First-principles data

chalcopyrite copper gallium disulfide (biaxially strained by +1.5% in the (001) plane) was studied in PET-MAD-S 1.6 (machine-learned potential), where its min. optical phonon freq. at Γ (imag. as negative) equals 73.64 1/cm.
Within SevenNet-l3i5+D3(BJ) (machine-learned potential), LaScCu2O4 [P-3m1] is found to have a single-crystal elastic constant C44 of 6.56 GPa, a Poisson's ratio (Hill) of 0.410, a polycrystalline longitudinal sound velocity of 5.148 km s⁻¹, a transverse sound velocity v_t of the polycrystalline aggregate of 2.013 km s⁻¹ and a Debye characteristic temperature from elastic data of 272.9 K.